Simulation summary

r2SCAN+rVV10 predicts that the reaction Mo(CO)6 → Mo(CO)5* + CO (neutral ligand's displacement) on alpha-cristobalite SiO2 (101) surface, single silanol coverage 4.9 /nm² (cell cross-section 1.63 nm² parallel to the surface) has a Mo-O bond length of the newly formed bond in the product of 2.33 angstrom.